monoclinic ordered Rb0.5K0.5IO3 (Pm) was studied in hybrid DFT (HSE06), where its calculated Eg equals 3.97 eV.